DFT results

Formula & Case & Functional & Remark & Segregation energy from a substitutional site in bulk W (negative if bound) (most stable site) [eV] \\
\hline
Ag solute atom in the [001]-tilt Σ5 (310) symmetric grain boundary of bcc W & one solute atom per 0.79 nm² & r2SCAN & this method missed its lab check & -0.87 \\